WC run on TaS2 (tantalum sulfide), 2D sheet finished: average DOS within approximately ±0.2 eV of the Fermi level = 0.492 states/eV per atom
GGA-PBEsol run on ordered InP0.5Sb0.5 in R-3m, #166, lattice fixed to that of In2AsSb finished: average DOS within approximately ±0.2 eV of the Fermi level = 0.548 states/eV per atom, mean Fermi velocity ⟨vF⟩ = 7.353 10⁵ m/s
LDA run on SrTiNi2Bi2 intermetallic in R3m, #160, -1.6% biaxial strain parallel to (0001) finished: average DOS within approximately ±0.2 eV of the Fermi level = 0.352 states/eV per atom
r2SCAN+rVV10 run on ZrBr in R-3m (remark: doubtful) finished: average DOS within approximately ±0.2 eV of the Fermi level = 0.165 states/eV per atom
GGA-PBE run on NaGdGa6 intermetallic in P4/mmm, #123 finished: average DOS within approximately ±0.2 eV of the Fermi level = 0.505 states/eV per atom, spin polarization near the Fermi level = -5.57 %, maximum local spin moment = 6.797 Bohr magnetons
rSCAN run on TiZrPTe2, 2D sheet, +4.8% in-plane uniaxial strain perpendicular to the shortest lattice vector, other dimensions fixed finished: average DOS within approximately ±0.2 eV of the Fermi level = 0.384 states/eV per atom
r²SCAN run on KFe2As2 (potassium iron arsenide) in I4/mmm, #139 finished: average DOS within approximately ±0.2 eV of the Fermi level = 0.597 states/eV per atom, spin polarization near the Fermi level = -25.86 %, maximum local spin moment = 1.384 Bohr magnetons
rev-vdW-DF2 run on GaNbSe2Te2 in P-6m2, #187 finished: average DOS within approximately ±0.2 eV of the Fermi level = 1.131 states/eV per atom
rev-vdW-DF2 run on ZrWSn2S4 (zirconium tungsten tin sulfide) in P-6m2, #187 finished: average DOS within approximately ±0.2 eV of the Fermi level = 0.307 states/eV per atom
GGA-PBE run on Rb5Ag3 intermetallic in P3m1, #156 finished: average DOS within approximately ±0.2 eV of the Fermi level = 0.551 states/eV per atom
GGA-PBEsol run on Mn3Fe5 intermetallic in Cmm2, #35 finished: average DOS within approximately ±0.2 eV of the Fermi level = 1.199 states/eV per atom, spin polarization near the Fermi level = 44.78 %, maximum local spin moment = 2.287 Bohr magnetons
r2SCAN+rVV10 run on VS2 in R3m finished: average DOS within approximately ±0.2 eV of the Fermi level = 0.246 states/eV per atom, mean Fermi velocity ⟨vF⟩ = 1.930 10⁵ m/s, spin polarization near the Fermi level = -52.61 %, maximum local spin moment = 0.945 Bohr magnetons